Calculated properties

According to MACE-MPA-0 (machine-learned potential), Sn3Cu2AuNi6 in P-3m1 (+2% biaxial strain in the (0001) plane, other dimensions held) has an energy relative to the unstrained cell of 11.55 meV/atom and a mean in-plane stress, positive in tension of 6.267 GPa. At the DFT (r2SCAN) level, B1 LiCl (+1% biaxial strain in the (001) plane) shows an energy relative to the unstrained cell of 0.427 meV/atom and a mean in-plane stress, positive in tension of 0.556 GPa. According to SevenNet-l3i5 (machine-learned potential), GaSc2YN4 in I4/mmm (-3% biaxial strain in the (100) plane) has an energy relative to the unstrained cell of 31.05 meV/atom and a mean in-plane stress, positive in tension of -14.83 GPa. At the PET-OMAD-S (machine-learned potential) level, HfTi2CN2 in Imm2 (+1% uniaxial strain along [100]) shows an energy relative to the unstrained cell of 1.320 meV/atom and a uniaxial stress, positive in tension of 4.127 GPa.